formula & case & method & remark & result \\
\hline
La₅Si₃/Si(111), with H segregation & - & r2SCAN with HSE06 band edges & this method failed its lab check & n-type barrier height 0.44 eV; p-type barrier height 0.67 eV \\
P63/mmc Zr(0001) on Pnma Sb2Se3(100) & - & r2SCAN+rVV10 with HSE06 band edges & this method failed a lab check: a barrier's change between two metals on one substrate & n-type barrier height 0.49 eV; p-type barrier height 0.85 eV \\
LaZn₄/ZnO(0001) & - & r2SCAN with HSE06 band edges & this method failed its lab check & n-type barrier height -0.90 eV; p-type barrier height 3.40 eV \\
P6̄m2 WN(0001)/Pnma BaBr₂(001) contact & - & r2SCAN+rVV10 with HSE06 band edges & this method failed a lab check: a barrier's change between two metals on one substrate & n-type barrier height 1.53 eV; p-type barrier height 3.66 eV \\
I4/mmm WSi₂(001)/P2₁/c Ba₂Bi₂O₅(011) contact & - & r2SCAN+rVV10 with HSE06 band edges & this method failed a lab check: a barrier's change between two metals on one substrate & n-type barrier height 0.58 eV; p-type barrier height 2.15 eV \\
interface between Ti(0001) and zircon-type ZrSiO₄(101) & - & r2SCAN+rVV10 with HSE06 band edges & - & n-type barrier height 1.74 eV \\
CoGa₃/AlAs(001) & - & r2SCAN with HSE06 band edges & this method failed its lab check & n-type barrier height 0.77 eV; p-type barrier height 1.22 eV \\
P6₃/mmc Hf₂S(0001)/Pnma Li₃PO₄(100) contact & - & r2SCAN+rVV10 with HSE06 band edges & this method failed a lab check: a barrier's change between two metals on one substrate & n-type barrier height 2.60 eV; p-type barrier height 5.37 eV \\
amorphous P2Si2O9 on Ge & - & r2SCAN with hybrid band edges & a learned potential made the glass; this method failed its lab check & electron barrier height 4.149 eV; hole barrier height 4.437 eV \\
V3Si on SiGe(001) & - & r2SCAN with HSE06 band edges & - & n-type barrier height 0.67 eV; p-type barrier height 0.36 eV \\
P6̄m2 WN(101̄2)/P6₃/mmc CuAlO₂(101̄0) contact & - & r2SCAN+rVV10 with HSE06 band edges & this method failed a lab check: a barrier's change between two metals on one substrate & n-type barrier height 1.01 eV; p-type barrier height 2.49 eV \\
Al₂Ca₂O₅ in contact with GaN & - & r2SCAN with hybrid band edges & a learned potential made the glass; this method failed a lab check: barrier for electrons & electron barrier height 1.853 eV \\
Ta5Si3 on AlGaN2(000-1) & - & r2SCAN with HSE06 band edges & this method failed its lab check & n-type barrier height 1.57 eV; p-type barrier height 2.61 eV \\
ScIn3 on BeTe(110) & - & r2SCAN with HSE06 band edges & this method failed its lab check & n-type barrier height 1.76 eV; p-type barrier height 0.64 eV \\
Ge(001)/NiGe(001) heterointerface with As atoms occupying Ge sites & 1.03×10¹⁴/cm² & r²SCAN & the Fermi level reaches a band edge; an idealized interface; this method failed its lab check & n-type Schottky barrier height 0.34 eV; p-type Schottky barrier height 0.01 eV \\
Pt(111)/monolayer WS₂ contact & - & r2SCAN+rVV10 with HSE06 band edges & this method failed a lab check: a barrier's change between two contacts, against spectra & n-type barrier height 1.063 eV; p-type barrier height 1.003 eV \\
PtSi/Si(111), with Sr segregation & - & r2SCAN with HSE06 band edges & this method failed its lab check & n-type barrier height 0.53 eV; p-type barrier height 0.58 eV \\
Pm3̄m NbIr₃(100)/I4₁/amd NbBO₄(110) contact & - & r2SCAN+rVV10 with HSE06 band edges & this method failed a lab check: a barrier's change between two metals on one substrate & n-type barrier height 0.54 eV; p-type barrier height 3.76 eV \\
Nb₃Os/3C-SiC(110) & - & r2SCAN with HSE06 band edges & this method failed its lab check & n-type barrier height 0.32 eV; p-type barrier height 1.90 eV \\
YCu₅/GaAs(100) & - & r2SCAN with HSE06 band edges & this method failed its lab check & n-type barrier height 0.44 eV; p-type barrier height 0.78 eV \\
P2₁3 RhSi(110)/Pnma MoO₃(100) contact & - & r2SCAN+rVV10 with HSE06 band edges & this method failed a lab check: a barrier's change between two metals on one substrate & n-type barrier height 0.17 eV; p-type barrier height 3.03 eV \\
Pm3̄n W(111)/P6₃/mmc MoTe₂(0001) contact & - & r2SCAN+rVV10 with HSE06 band edges & this method failed a lab check: a barrier's change between two metals on one substrate & n-type barrier height 0.52 eV; p-type barrier height 0.69 eV \\
Pnma IrSi(101)/Fm3̄m ScN(100) contact & - & r2SCAN+rVV10 with HSE06 band edges & this method failed a lab check: a barrier's change between two metals on one substrate & n-type barrier height -0.10 eV; p-type barrier height 1.02 eV \\
P4/mmm TaRu(101)/Immm K₂PtS₂(011) contact & - & r2SCAN+rVV10 with HSE06 band edges & this method failed a lab check: a barrier's change between two metals on one substrate & n-type barrier height 0.47 eV; p-type barrier height 1.93 eV \\
Zr₅Si₃/Si(100), with Cl segregation & - & r2SCAN with HSE06 band edges & this method failed its lab check & n-type barrier height 0.31 eV; p-type barrier height 0.81 eV \\
ZrNi/c-BN(001) & - & r2SCAN with HSE06 band edges & this method failed its lab check & n-type barrier height 3.37 eV; p-type barrier height 2.41 eV \\
Fm3̄m Rh(100)/I4/mmm Ba₃In₂O₆(001) contact & - & r2SCAN+rVV10 with HSE06 band edges & this method failed a lab check: a barrier's change between two metals on one substrate & n-type barrier height -0.12 eV; p-type barrier height 2.23 eV \\
Fm3̄m ScS(100)/I4̄2d MgGeAs₂(001) contact & - & r2SCAN+rVV10 with HSE06 band edges & this method failed a lab check: a barrier's change between two metals on one substrate & n-type barrier height 1.23 eV; p-type barrier height 0.28 eV \\
Dy/SiGe(100) & - & r2SCAN with HSE06 band edges & 4f levels left out & n-type barrier height 0.30 eV; p-type barrier height 0.74 eV \\
interface between Tl(0001) and GeO₂(110) (rutile type) & - & r2SCAN+rVV10 with HSE06 band edges & - & n-type barrier height 0.39 eV \\
Nb₀.₇Si₀.₃O₂.₃₅ in contact with Ge₇Sn & - & r2SCAN with hybrid band edges & a learned potential made the glass; this method failed its lab check & electron barrier height 1.64 eV; hole barrier height 4.055 eV \\
Mg₀.₆Hf₀.₄O₀.₈₅N₀.₃₇ in contact with SiGe & - & r2SCAN with hybrid band edges & a learned potential made the glass; this method failed its lab check & electron barrier height 1.57 eV; hole barrier height 1.868 eV \\